DFT results

* monoclinic Co2Al9 (001)/cubic InAs (100): r²SCAN+rVV10 shortest distance across 2.48 Å, interface dipole -1.23 eV
* Ir (001) on a LaOCl (001) substrate: r²SCAN+rVV10 (remark: this method failed a lab check: a work of adhesion's change between two substrates) work of separation 0.82 J/m², work of adhesion (at most twice the metal's surface energy) 0.82 J/m², contact angle 140 degrees
* c-BN (001) covered by RuB2: r2SCAN interface energy 3.34 J/m²
* a-SrZrO3/GaN interface: r²SCAN with hybrid band edges (remark: a learned potential made the glass; this method failed a lab check: barrier for electrons) electron barrier 1.607 eV
* rhombohedral Bi (0001)/rhombohedral In6WO12 (0001): r²SCAN+rVV10 shortest distance across 2.40 Å, interface dipole -0.35 eV
* P63/mcm Ti5Si3(10-11) on P21/m ZrSe3(001): r²SCAN+rVV10 (remark: this method failed a lab check: work of separation) work of separation 2.62 J/m²
* cubic Yb (100)/tetragonal SnO (001): r²SCAN+rVV10 shortest distance across 3.57 Å, interface dipole -1.36 eV
* Ir(001) on NaTaO3(001) (orthorhombic perovskite structure): r²SCAN+rVV10 spacing 1.59 Å
* TiSi on Si(111), with segregated Zn: r2SCAN interface energy 1.32 J/m²
* tetragonal NbTe4 (110)/monoclinic Nb2O5 (001): r²SCAN+rVV10 shortest distance across 2.95 Å, interface dipole -1.18 eV
* hexagonal WC (10-10)/orthorhombic InGaN2 (100) [wurtzite (11-20)] interface: r²SCAN+rVV10 with HSE06 band edges (remark: this method failed a lab check: a barrier's change between two metals on one substrate) electron barrier -0.69 eV, hole barrier 2.29 eV
* orthorhombic Si2CN4 (100)/hexagonal Co (10-11), which rearranged: r²SCAN+rVV10 (remark: this method missed its lab check) electronic permittivity of the film along the normal 2.89
* ReO3 on GaAs(001): r²SCAN with HSE06 band edges (remark: this method failed its lab check) electron barrier 0.76 eV, hole barrier 0.46 eV
* rhombohedral KSmS2 (10-14)/orthorhombic BaCu4S3 (011) heterojunction: r²SCAN+rVV10 with HSE06 band edges (remark: 4f levels left out) valence offset (film less substrate) -1.21 eV, conduction offset (film less substrate) 1.01 eV
* AlP/In0.0625Al0.5625Ga0.375P heterostructure grown on Al0.5625Ga0.4375P(001): HSE06+SOC electron barrier from the first layer into the second 0.266 eV, hole barrier from the first layer into the second -0.302 eV, calculated first layer's gap 2.231 eV, calculated second layer's gap 2.194 eV
* In0.75Ga0.25As0.1875P0.8125/Zn0.6875Cd0.3125Se0.75Te0.25 heterostructure grown on InP(110): HSE06+SOC (remark: this method failed a lab check: barrier for electrons) electron barrier from the first layer into the second 0.199 eV
* Pm-3m YZn(100) on P-3m1 Pd3P2S8(0001): r²SCAN+rVV10 with HSE06 band edges (remark: this method failed a lab check: a barrier's change between two metals on one substrate) electron barrier 0.89 eV, hole barrier 1.64 eV
* monoclinic ScAl3N4 (010) [wurtzite (11-20)]/hexagonal WS2 (0001) heterojunction: r²SCAN+rVV10 with HSE06 band edges valence offset (film less substrate) -0.73 eV, conduction offset (film less substrate) 2.80 eV
* a-Ge0.7Si0.3O2/GaN interface: r²SCAN with hybrid band edges (remark: a learned potential made the glass) hole barrier 2.668 eV
* β-Al0.25In0.5Ga1.25O3/β-AlxIn1−xGaO3 (x = 0.75) heterostructure grown on β-Ga2O3(010): a dielectric-dependent hybrid+SOC electron barrier from the first layer into the second 0.820 eV, calculated first layer's gap 4.582 eV, calculated second layer's gap 5.541 eV
* hexagonal K3P (0001)/orthorhombic SrIn2O4 (100): r²SCAN+rVV10 work of separation 1.49 J/m², shortest distance across 2.51 Å, interface dipole -2.74 eV
* HfRu on Si(001): r²SCAN with HSE06 band edges (remark: this method failed its lab check) electron barrier 0.26 eV, hole barrier 0.86 eV
* I-4 Cu2ZnSnS4(100) on Cm AlGa3N4(010) [wurtzite (11-20)]: r²SCAN+rVV10 with HSE06 band edges valence offset (film less substrate) 1.74 eV, conduction offset (film less substrate) -0.66 eV
* orthorhombic Mo2C (101)/rhombohedral KErS2 (0001) interface: r²SCAN+rVV10 with HSE06 band edges (remark: this method failed a lab check: a barrier's change between two metals on one substrate; 4f levels left out) electron barrier 1.27 eV, hole barrier 1.93 eV
* Cu3Mo in contact with a-ZrO2: r²SCAN with HSE06 band edges (remark: a learned potential made the glass; doubtful) hole barrier 3.898 eV
* H-terminated diamond (111) covered by WSi2: r2SCAN interface energy 1.41 J/m²
* R-3m Y2C(0001) on Pm-3m SrTl(111): r²SCAN+rVV10 work of separation 1.70 J/m², shortest distance across 3.06 Å, contact potential 0.34 eV
* tetragonal HfSiS (001)/orthorhombic ZnAs (100): r²SCAN+rVV10 (remark: this method failed a lab check: work of separation) work of separation 0.25 J/m²
* 2D heterostructure MoxW1−xS2 (x = 0.75)/SnSe2: r²SCAN+rVV10 with HSE06 band edges (remark: this method failed a lab check: barrier for holes) hole barrier from the lower sheet into the upper -0.351 eV
* orthorhombic ZrSi2 (021)/orthorhombic BaCu2Se2 (101) interface: r²SCAN+rVV10 with HSE06 band edges (remark: this method failed a lab check: a barrier's change between two metals on one substrate) electron barrier 0.87 eV, hole barrier 0.82 eV
* cubic InTe (111)/hexagonal MoS2 (0001): r²SCAN+rVV10 (remark: this method failed a lab check: work of separation) work of separation 0.33 J/m²
* β-Al1.25In0.5Ga0.25O3/β-Al1.5In0.25Ga0.25O3 on β-Ga2O3(−201): a dielectric-dependent hybrid+SOC electron barrier from the first layer into the second 0.381 eV, calculated first layer's gap 5.586 eV, calculated second layer's gap 6.254 eV